Compound  Case  Functional  Remark  Result
bare Mo(110)  C atom (bonded to H and 2 C, and to Mo of the surface; C-C 1.44 to 1.46 Å, C-surface Mo 2.20 Å; one of 3 alike) of intact adsorbed PhSH, coverage 0.89 per nm²  PBEsol ΔSCF on r2SCAN+rVV10 geometries  its lab check passed, but had no case like this; at best metastable, as a reacted form is lower  core-level C 1s binding energy (from the Fermi level, calibrated to one measured line) 284.18 eV
bare W(110)  C atom (bonded to O and 2 C, and to 2 W of the surface) of intact adsorbed acetylacetone (enol), coverage 0.88 per nm²  RPBE ΔSCF on r2SCAN+rVV10 geometries  its lab check passed, but had no case like this  core-level C 1s binding energy (from the Fermi level, calibrated to one measured line) 286.26 eV
α-cristobalite SiO2(101) surface with 4.9 single silanol groups per nm²  C atom (in a molecule with no bond to the surface; bonded to 4 C; one of 2 alike) of intact adsorbed 2,2,6,6-tetramethyl-3,5-heptanedione (enol), θ = 0.61 nm⁻²  HSE06 ΔSCF on r2SCAN+rVV10 geometries  its lab check passed, but had no case like this  core-level C 1s binding energy (from the vacuum level of the adsorbate-free surface, calibrated to one measured line) 291.15 eV
clean (010) face of orthorhombic NiSi (Pnma, shortest axis b)  C atom (bonded to H, C and S, and to Ni of the surface) of intact adsorbed thiophene, θ = 0.89 nm⁻²  r2SCAN ΔSCF on r2SCAN+rVV10 geometries  its lab check passed, but had no case like this; the thin slab distorts; the surface is metastable, as it has a lower form  core-level C 1s binding energy (from the Fermi level, calibrated to one measured line) 284.89 eV
amorphous Al2O3 with 7.2 OH per nm²  C atom (bonded to 3 H and N; C-N 1.46 Å) of intact adsorbed Mo(NMe2)4, coverage 0.90 per nm²  PBEsol ΔSCF on r2SCAN+rVV10 geometries  its lab check passed, but had no case like this; one small patch, and a learned potential made the glass; the surface is metastable, as it has a lower form; at best metastable, as a reacted form is lower  core-level C 1s binding energy (from the vacuum level of the adsorbate-free surface, calibrated to one measured line) 290.02 eV
gaseous trifluoroacetic acid (CF3COOH)  C atom (bonded to 3 F and C), isolated gas-phase molecule  HSE06 ΔSCF on r2SCAN+rVV10 geometries  -  core-level C 1s binding energy (from the vacuum level, calibrated to one measured line) 299.38 eV; core-level C 1s binding-energy shift (relative to C bonded to 4 H in gaseous CH4) 8.54 eV
bare (110) face of RuAl  C atom (bonded to 2 H, C and Ga) of intact adsorbed GaEt3, θ = 1.00 nm⁻²  PBEsol ΔSCF on r2SCAN+rVV10 geometries  its lab check passed, but had no case like this; partly dissociated, with a bond stretched by over 18%; at best metastable, as a reacted form is lower  core-level C 1s binding energy (from the Fermi level, calibrated to one measured line) 283.82 eV
pristine (0001) facet of β-phase Si3N4  C atom (bonded to 3 H and Al) of intact adsorbed AlMe2Cl, θ = 0.67 nm⁻²  r2SCAN ΔSCF on r2SCAN+rVV10 geometries  its lab check passed, but had no case like this; the surface is metastable, as it has a lower form; at best metastable, as a reacted form is lower  core-level C 1s binding energy (from the vacuum level of the adsorbate-free surface, calibrated to one measured line) 290.13 eV
(10-10) surface of AlN with one NH2 group bound to each outermost aluminum atom and one hydrogen atom to each outermost nitrogen atom  C atom (in C2H7AlN; bonded to 2 H, C and Al) of the adsorbed product of the step N-AlEt2* + NH3 → N-AlEt(NH2)* + C2H6 (earlier: AlEt3 monomer binds at N-H and loses Et as C2H6), θ = 1.08 nm⁻²  r2SCAN ΔSCF on r2SCAN+rVV10 geometries  its lab check passed, but had no case like this; the product may have lower forms  core-level C 1s binding energy (from the vacuum level of the adsorbate-free surface, calibrated to one measured line) 287.85 eV
Ru(0001), with a quarter layer of O in hcp hollows (2×2)  C atom (in C7H9Ru; bonded to 3 C and Ru) of the adsorbed product of the step Ru(EtCp)2 → Ru(EtCp)* + EtCp*, coverage 0.99 per nm²  r2SCAN ΔSCF on r2SCAN+rVV10 geometries  its lab check passed, but had no case like this; the product may have lower forms  core-level C 1s binding energy (from the Fermi level, calibrated to one measured line) 284.91 eV
Ir(111)-(2×2) with 0.25 ML of O in fcc sites  C atom (in C5H5; bonded to H and 2 C, and to Ir of the surface; one of 5 alike) of the adsorbed product of the step RuCp2 → Ru(C5H5)* + C5H5*, θ = 0.98 nm⁻²  PBEsol ΔSCF on r2SCAN+rVV10 geometries  its lab check passed, but had no case like this; the product may have lower forms  core-level C 1s binding energy (from the Fermi level, calibrated to one measured line) 284.22 eV
monoclinic HfO2(-111) hydroxylated to 2.3 bridged and 2.3 terminal OH groups/nm²  C atom (bonded to 3 H and O; one of 4 alike) of intact adsorbed Hf(OMe)4, θ = 0.76 nm⁻²  HSE06 ΔSCF on r2SCAN+rVV10 geometries  its lab check passed, but had no case like this; a bond of the surface opens  core-level C 1s binding energy (from the vacuum level of the adsorbate-free surface, calibrated to one measured line) 291.19 eV
bare (10-10) face of GaN  C atom (in C5H7O2; bonded to H and 2 C) of reacted acetylacetone (enol) (split into C5H7O2 (on Ga) and H (on N)), θ = 1.01 nm⁻²  r2SCAN ΔSCF on r2SCAN+rVV10 geometries  its lab check passed, but had no case like this; other products may be lower  core-level C 1s binding energy (from the vacuum level of the adsorbate-free surface, calibrated to one measured line) 289.22 eV
clean (100) surface of silicon with p(2×2) ordering of buckled dimers  C atom (bonded to 2 O and C, and to Si of the surface) of intact adsorbed CF3COOH, θ = 0.85 nm⁻²  r2SCAN ΔSCF on r2SCAN+rVV10 geometries  at best metastable, as a reacted form is lower  core-level C 1s binding energy (from the vacuum level of the adsorbate-free surface, calibrated to one measured line) 292.27 eV
bare (100) face of TiN  C atom (bonded to 2 H and 2 C) of intact adsorbed Si(nPr)Cl3, θ = 0.86 nm⁻²  r2SCAN ΔSCF on r2SCAN+rVV10 geometries  its lab check passed, but had no case like this; at best metastable, as a reacted form is lower; a bond of the surface opens; the hole is probably overscreened in this small cell  core-level C 1s binding energy (from the Fermi level, calibrated to one measured line) 285.91 eV
monoclinic ZrO2(-111) hydroxylated to 4.5 bridged OH groups/nm²  C atom (in C3H7Cl2Si; bonded to 2 H and 2 C) of reacted Si(nPr)Cl3 (split into C3H7Cl2Si (on O and Zr) and Cl (on Zr)), θ = 0.75 nm⁻²  PBEsol ΔSCF on r2SCAN+rVV10 geometries  its lab check passed, but had no case like this; other products may be lower  core-level C 1s binding energy (from the vacuum level of the adsorbate-free surface, calibrated to one measured line) 289.21 eV
gaseous formaldehyde (HCHO)  C atom (bonded to 2 H and O), isolated gas-phase molecule  RPBE ΔSCF on r2SCAN+rVV10 geometries  -  core-level C 1s binding energy (from the vacuum level, calibrated to one measured line) 294.47 eV; core-level C 1s binding-energy shift (relative to C bonded to 4 H in gaseous CH4) 3.63 eV
gaseous benzotriazole  C atom (bonded to H and 2 C; C-C 1.38 to 1.41 Å; the higher in binding energy of 2 such), isolated gas-phase molecule  HSE06 ΔSCF on r2SCAN+rVV10 geometries  -  core-level C 1s binding energy (from the vacuum level, calibrated to one measured line) 290.68 eV; core-level C 1s binding-energy shift (relative to C bonded to 4 H in gaseous CH4) -0.16 eV
gaseous bis(ethylcyclopentadienyl)magnesium (Mg(EtCp)2)  C atom (bonded to H, 2 C and Mg; C-C 1.42 Å, C-Mg 2.32 Å; one of 4 alike), isolated gas-phase molecule  r2SCAN ΔSCF on r2SCAN+rVV10 geometries  its lab check passed, but lacked some of these elements  core-level C 1s binding energy (from the vacuum level, calibrated to one measured line) 289.63 eV; core-level C 1s binding-energy shift (relative to C bonded to 4 H in gaseous CH4) -1.21 eV; initial-state part of the C 1s shift (relative to C bonded to 4 H in gaseous CH4) 0.36 eV; final-state (screening) part of the C 1s shift (relative to C bonded to 4 H in gaseous CH4) -1.57 eV
gaseous trichloro(propyl)silane (Si(nPr)Cl3)  C atom (bonded to 2 H, C and Si), isolated gas-phase molecule  HSE06 ΔSCF on r2SCAN+rVV10 geometries  -  core-level C 1s binding energy (from the vacuum level, calibrated to one measured line) 290.67 eV; core-level C 1s binding-energy shift (relative to C bonded to 4 H in gaseous CH4) -0.17 eV